Computed values

- O₄Pt₄S₃Se (space group No. 156), free-standing 2D crystal, 1 layer: GGA-PBE (remark: doubtful) ionization potential 5.30 eV
- PbSnTe₂ (space group No. 123), (110)-oriented surface, 19.4 Å film: r²SCAN (remark: doubtful) surface formation energy 0.05 J/m^2